Simulation summary

SiH2OC(CH3)(CHC(CH3)(O))(a) → SiHOC(CH3)(CHC(CH3)(O))(a) + H(a) on ruthenium(0001) / harmonic transition-state theory on RPBE//rev-vdW-DF2 / log10 of the forward rate constant in s⁻¹ (200 °C): 13.0 / log10 of the forward rate constant in s⁻¹ (300 °C): 13.1 / log10 of the forward rate constant in s⁻¹ (400 °C): 13.1 / log10 of the backward rate constant in s⁻¹ (300 °C, per site at unit coverages): 11.9
*MoO(OH)Br2 + *H → *MoOBr2 + *H2O on Mo(110) / harmonic transition-state theory on optB88-vdW//rev-vdW-DF2 (remark: the same calculation in rev-vdW-DF2 missed its lab check on barriers; only an estimate, as no saddle converged; further bonds break past the saddle) / log10 of the forward rate constant in s⁻¹ (200 °C, per site at unit coverages): -2.0 / log10 of the forward rate constant in s⁻¹ (300 °C, per site at unit coverages): 0.7 / log10 of the forward rate constant in s⁻¹ (400 °C, per site at unit coverages): 2.5 / log10 of the backward rate constant in s⁻¹ (300 °C, per site at unit coverages): 12.2